amorphous SiO2 with 4.1 OH per 100 Å² of surface, reaction O-[C3H9Si]* + Si(OH)(OtBu)3 → O-Si(OtBu)3* + [C3H9Si]OH (Si(OH)(OtBu)3 = tris(tert-butoxy)(hydroxy)silane) at a full inhibitor layer of (dimethylamino)trimethylsilane (bound by SiMe3(NMe2) + H* → SiC3H9* + C2H7N; 2.8 per nm²), less one molecule per cell,, 1.45 nm² periodic slab model | r²SCAN+rVV10 (remark: one patch of a glass that a learned potential made; the slab has a lower form) | shortest of 4 reacting Si–O distances in the TS geometry 1.76 angstrom | longest of 4 reacting Si–O distances in the TS geometry 2.54 angstrom